HfWV₂O₈ [P2, #3] was studied in DFT-PBE, where its formation energy per atom equals -2.46 eV per atom.
Within PW91, Ni₂NBr [P3m1, #156] is found to have a formation energy per atom of 0.15 eV per atom.